{"compound": "Pca2₁ Hf0.5Zr0.5O2 with 6.25% Si on the cation sites", "system": "clamped to the polar phase's (001) plane at 0% biaxial strain, in its own lowest orientation, one quasi-random Hf15Zr15Si2O64 cell", "method": "r2SCAN meta-GGA", "remark": "not checked against measurements; the monoclinic phase is strongly distorted", "energy relative to the monoclinic film [meV per formula unit]": 35.5}
{"compound": "ZnEt2 adsorbed on Si0.5Ge0.5(100)-(2×1), with one Cl on each dimer atom", "system": "coverage 0.82 per nm², reacted: split into ZnC2H5Cl (with Cl from the surface, on Cl) and C2H5 (on Ge), 1 Zn-C bond opened", "method": "ωB97M-V//r2SCAN+rVV10", "remark": "not checked against measurements; one random arrangement of the alloy; other products may be lower", "adsorption energy of the reacted state relative to the gas-phase molecule (negative if exothermic) [eV]": -1.79}
{"compound": "aqueous cleavage of the Y-O bond of Y(OH)2(H2O)-OSi(OH)3 (a cluster model of a silicate of Y) by water", "system": "3 further explicit waters, in pure water, hydrolysis", "method": "PBE0-D3(BJ)/SMD//B3LYP-D4", "remark": "this method missed its lab check; the change with temperature is unreliable; the metal has fewer neighbors than in many solids, so may react far more easily than its film; the metal may hold too few waters; ωB97M-V's barriers on metals are below measured ones; forms with a further bridge, which can be much lower, were left out", "log₁₀(k_TST/s⁻¹) per bond (pure H₂O, 80 °C)": 7.0, "log₁₀(k_TST/s⁻¹) per bond (pure H₂O, 160 °C)": 7.8}
{"compound": "Sr–La pair (neutral atoms, isolated)", "system": "lowest electronic state found, spin-unrestricted", "method": "scalar-relativistic r2SCAN", "total spin squared ⟨S²⟩ at an interatomic distance of 2.4 Å": 4.00, "total spin squared ⟨S²⟩ at an interatomic distance of 2.6 Å": 4.15, "total spin squared ⟨S²⟩ at an interatomic distance of 2.8 Å": 4.08, "total spin squared ⟨S²⟩ at an interatomic distance of 3 Å": 4.19}
{"compound": "the gas-phase dissociative ionization e⁻ + V(OMe) → V⁺ + OCH3 + 2 e⁻", "method": "PBE0-D3(BJ)//ωB97X-D3(BJ)", "remark": "not checked against measurements", "thermodynamic threshold (T = 0 K) [eV]": 10.50}
{"compound": "the gas-phase reaction CFCOH → CFCO + H", "method": "a collision-limit estimate on PBE0-D3(BJ) with Lindemann falloff", "remark": "not checked against measurements", "log10 of the upper limit to the rate constant in s⁻¹ at 300 °C in 100 Pa of N2": -10.1}
{"compound": "As2 Ca1 Ru2", "space_group": "#139", "system": "r2SCAN structure", "method": "HSE06 + Boltzmann transport with a constant relaxation time", "remark": "the same calculation in r2SCAN missed its lab check on Hall coefficients for a constant mean free path", "ordinary RH at 295 K (H ∥ a, low-field limit, negative if electron-like) [×10⁻¹⁰ m³/C]": 3.99, "normal Hall coefficient at 295 K in a weak magnetic field parallel to c (negative for n-type conduction) [×10⁻¹⁰ m³/C]": -2.41, "ordinary Hall effect (OHE) coefficient averaged over orientations at 295 K (weak field, negative for electrons) [×10⁻¹⁰ m³/C]": 1.86}
{"compound": "gaseous Si(SiH3)Cl3⁺", "system": "doublet, cation of: trichloro(silyl)silane", "method": "ωB97X-D3(BJ)", "ZPVE [eV]": 0.820, "lowest harmonic vibrational frequency [1/cm]": 71, "maximum harmonic wavenumber ν̃_max [1/cm]": 2333}
{"compound": "short-circuited WSi2(001)/HfO2(001)/WSi2(001) capacitor with a ferroelectric Pca2_1 film and Si-terminated electrodes", "system": "8 cation planes thick, tetragonal WSi2 strained to fit the film, abrupt single-domain model, polarization counted from cubic fluorite", "method": "RPBE on r2SCAN+rVV10 geometries", "remark": "not checked against measurements", "out-of-plane electric field in the film (negative when opposite to the polarization) [MV/cm]": 3.7}
{"compound": "gas-phase reaction Al(Me-amd)Cl2 → Al(CH3)Cl2 + CH3NCNCH3", "system": "Me-amd: N,N'-dimethylacetamidinate", "method": "transition-state theory on PBE0-D3(BJ) with Lindemann falloff", "remark": "the same calculation in ωB97M-V missed its lab check on main-group rates; the saddle lies below the separated products; a bond opens before this saddle, over an unknown barrier", "log10 of the upper limit to the rate constant in s⁻¹ at 300 °C in 100 Pa of N2": -9.3}
{"compound": "clean TiN(100) slab", "system": "surface N atom (bonded to 5 Ti, and to B of the adsorbate; 0.2 Å above the adsorbate-free surface's top heavy atom) beside intact adsorbed BCl3, coverage 0.86 per nm²", "method": "r2SCAN+rVV10", "shortest N–Ti bond [Å]": 2.24, "N-Ti bond length (max) [Å]": 2.39, "surface–adsorbate N–B bond length [Å]": 1.47}
{"compound": "an SnS-type monolayer of GeS", "system": "at +4% strain along the zigzag axis with the other axis held, relaxed from a polar start", "method": "DFT (PBEsol)", "remark": "not checked against measurements", "armchair 2D stress σac (positive = tensile) [N/m]": 0.92, "in-plane 2D stress along zigzag (negative if compressive) [N/m]": 1.96}
{"compound": "gas-phase reaction SiH3(NEt2) + HF → SiH3F + HNEt2", "method": "transition-state theory on r2SCAN-D4//PBE0-D3(BJ)", "remark": "not checked against measurements; the barrier from the reactants' complex may be much higher", "common logarithm of the pseudo-unimolecular rate constant in s⁻¹ at 200 °C with the co-reactant at 100 Pa": 2.3, "common logarithm of the pseudo-unimolecular rate constant in s⁻¹ at 300 °C with the co-reactant at 100 Pa": 2.2, "common logarithm of the pseudo-unimolecular rate constant in s⁻¹ at 400 °C with the co-reactant at 100 Pa": 2.2}
{"compound": "Ge(100)(2×1) with two H atoms per dimer (one on each Ge)", "system": "etch step (*Ge)2(*GeH)GeH + NH3(g) → (*Ge)(*GeH)GeH(NH2) + *GeH (NH3 breaking the Ge-Ge back bond), 1.28 nm² cell", "method": "r2SCAN+rVV10", "remark": "not checked against measurements", "adsorption energy of the pre-reaction complex (negative if exothermic) [eV]": -0.27, "product energy relative to the separated reactants [eV]": 0.95}
{"compound": "process e⁻ + HfCl2(NH2) → HfCl2 + NH2⁻ (dissociative attachment, gas phase)", "method": "B2GP-PLYP-D3(BJ)//ωB97X-D3(BJ)", "remark": "not checked against measurements; spin-contaminated", "thermodynamic threshold (T = 0 K) [eV]": 3.92}
{"compound": "P–Ag pair (neutral atoms, isolated)", "system": "lowest electronic state found", "method": "scalar-relativistic r2SCAN", "gap from the lowest to the next electron configuration found with the atoms 1.3 Å apart [eV]": 0.89}
{"compound": "TiI4 adspecies on the Al termination of Al3Ti(110)", "method": "optB88-vdW//rev-vdW-DF2", "remark": "the same calculation in rev-vdW-DF2 missed its lab check on binding energies", "Gibbs adsorption energy within the harmonic approximation at 200 °C and 10 Pa [eV]": -1.03, "Gibbs adsorption energy within the harmonic approximation at 300 °C and 10 Pa [eV]": -0.75, "Gibbs adsorption energy within the harmonic approximation at 400 °C and 10 Pa [eV]": -0.48}
{"compound": "CHCHC(CHC)CHCH on Co(0001)", "method": "r2SCAN+rVV10//rev-vdW-DF2", "remark": "the same calculation in rev-vdW-DF2 missed its lab check; its magnetic state may differ from rev-vdW-DF2's", "energy of formation from CH4(g) and H2(g) [eV]": 8.53}
{"compound": "gas-phase reaction BiH2(iPr) → BiH2 + iPr", "method": "PBE0-D3(BJ)", "remark": "not checked against measurements", "bond dissociation enthalpy, ΔH_298 [kJ mol⁻¹]": 172.6, "ΔS(298 K, 1 bar) for the reaction [J/(mol K)]": 175}
{"compound": "amorphous In-Ga-Zn oxide (In:Ga:Zn = 5:1:3)", "system": "O atom (bonded to 3 In; 3.06 Å from the defect) at an O vacancy (charge 0; the missing O was bonded to 3 In; nearest metals In at 2.0 Å, Zn at 2.2 Å, In at 2.4 Å, In at 2.5 Å and In at 2.9 Å)", "method": "r2SCAN meta-GGA", "remark": "not checked against measurements; a learned potential made the glass; the structure isn't a minimum in HSE06; it may ionize in a larger cell; with the core hole its sign may differ", "initial-state contribution to the O 1s binding energy shift from the average over O atoms in the defect-free film [eV]": 0.23, "ΔEB(O 1s, initial state) with respect to the same site in the defect-free cell [eV]": 0.25}
{"compound": "O vacancy close to the interface of polar 4H-SiC surfaces with nitrided SiO2", "system": "2.3 Å into the amorphous SiO2 from interface 2, the C face, (000-1), of 4H-SiC against nitrided SiO2, at a site bonded to 2 Si", "method": "TASK", "remark": "one site in one model; shallow levels aren't counted", "stable charge state q at EF = EV (4H-SiC) [e]": 2, "lowest-formation-energy charge state at the 4H-SiC conduction band minimum [e]": 0.00}
{"compound": "TiO2 anatase", "system": "(100) film at +2% biaxial strain, space group Imma, the ideal anatase cell's axes", "method": "DFT-LDA", "remark": "the same calculation in r2SCAN+rVV10 missed its lab check; r2SCAN+rVV10 missed a lab check of how strain shifts anatase's soft mode", "polar soft-mode frequency ωSM along a [1/cm]": 275, "soft phonon frequency for polarization along b [1/cm]": 194, "soft-mode frequency ωs in the c direction [1/cm]": 332, "Δε_soft/ε_ion along a": 0.66, "fraction of the b-axis ionic permittivity due to the soft mode": 0.89, "soft-mode fraction of the ionic dielectric constant along c": 0.99}
{"compound": "TiCl4 adsorbed on bare Rh(111)", "system": "coverage 1.01 per nm², intact", "method": "vdW-DF2", "remark": "the same calculation in r2SCAN+rVV10 missed its lab check", "binding energy to the surface (negative if bound) [eV]": -1.36}
{"compound": "gaseous Ru(C6H6)(chd)", "system": "name: (benzene)(1,3-cyclohexadiene)ruthenium", "method": "B2GP-PLYP-D3(BJ)//ωB97X-D3(BJ)", "remark": "not checked against measurements", "vertical IE [eV]": 7.13, "ionization energy (adiabatic) [eV]": 6.54}
{"compound": "Si(100) slab with H surface coverage of 3.4 atoms per square nanometre, built from the bare p(2×2) surface with buckled dimers", "system": "reaction H(g) → H(surface), 1.18 nm² cell", "method": "rev-vdW-DF2//r2SCAN+rVV10", "remark": "r2SCAN+rVV10 missed its lab check on metals", "mean differential reaction energy over the range from zero to this coverage [eV]": -3.36}
{"compound": "C1 W1", "space_group": "#187", "system": "(10-10) surface, WC-type structure, 17.7 Å slab, relaxed in the 1×1 cell, cut between atomic planes 1.68 Å apart, with C outermost on one side and W on the other", "method": "r2SCAN meta-GGA", "WF (on the side cut with C outermost) [eV]": 5.40, "WF (on the side cut with W outermost) [eV]": 4.81}
{"compound": "the gas-phase reaction GeH3(NH2) → GeH3 + NH2", "method": "ωB97M(2)//PBE0-D3(BJ)", "remark": "not checked against measurements", "bond dissociation enthalpy, ΔH_298 [kJ mol⁻¹]": 355.6}
{"compound": "SiO2/Si(001) stack (structure 3)", "system": "Si atom (bonded to 1 H at 1.69 Å and 4 Si at 2.34 to 2.49 Å; bonded to the added H; 7.8 Å into the Si from the interface) at interstitial H (charge -1; 8.9 Å into the Si from the interface) in a stack", "method": "PBEsol ΔSCF on HSE06 geometries", "remark": "atoms' shifts narrowly missed their lab check; one small model of the interface; the frozen core made Si's shifts 12% too large in test molecules", "defect-induced shift in the Si 2p binding energy of the same atom [eV]": -0.40, "Si 2p ΔBE, initial-state part (with defect minus without, same atom) [eV]": -0.40, "core-hole screening contribution to the Si 2p shift with respect to the same atom in the absence of the defect [eV]": 0.00}
{"compound": "an extra Ru atom in borophosphosilicate glass with three B and two P to 14 Si", "system": "mean over cells' lowest sites", "method": "DD-PBE0 on r2SCAN geometries", "remark": "not checked against measurements; the glass is a bond-switching model", "(3+/2+) triple donor level above the valence band [eV]": 1.02, "(2+/1+) double donor level above the valence band [eV]": 4.22, "(1+/0) donor level above the valence band [eV]": 6.58, "(0/1-) acceptor level above the valence band [eV]": 7.02}
{"compound": "polar o-ZrO2 co-doped on the cation sublattice with Y (6.25%) and Nb (6.25%)", "system": "(001) film at 0% biaxial strain, one quasi-random Zr28Y2Nb2O64 cell, uniform polarization reversal with the polar and spacer layers swapping roles", "method": "r2SCAN meta-GGA", "remark": "not checked against measurements", "ferroelectric switching energy barrier [meV per formula unit]": 30.5, "total energy change on polarization reversal with the dopant configuration frozen [meV per formula unit]": -1.6, "half the switched polarization along c [μC/cm²]": 50.9}
{"compound": "one added water molecule (whole or as two hydroxyls) in amorphous InGaZnO4 of low density (5.53 g/cm³)", "system": "at a site beside a void where it rests at charge 0 as two hydroxyls, with O bonded to Zn at 1.92 Å, In at 2.13 Å, and O bonded to Zn at 1.89 Å, Zn at 1.93 Å", "method": "r2SCAN meta-GGA", "remark": "a learned potential made the glass; not checked against measurements, and a related check on crystals missed; one site in one model", "dissociation energy ΔE_diss (intact molecule → two hydroxyls) [eV]": -0.32}
{"compound": "polar orthorhombic (Pca21) Hf0.5Zr0.5O2 with Al on 6.25% of the cation sites, Ce on 3.12% of the cation sites and compensating vacancies on 1.56% of the O sites", "system": "stress-free, one quasi-random Zr15Hf14Al2CeO63 cell, single domain, axis 1 the long one and 3 along the polarization as counted from fluorite", "method": "DFT-LDA", "remark": "not checked against measurements", "piezoelectric coefficient d33 [pm/V]": -5.2, "piezoelectric coefficient d31 [pm/V]": 0.8, "piezoelectric coefficient d32 [pm/V]": -3.8, "piezoelectric coefficient d15 [pm/V]": 0.3, "piezoelectric coefficient d24 [pm/V]": 13.8, "film piezoelectric modulus d33,f under substrate clamping, along c [pm/V]": -6.16}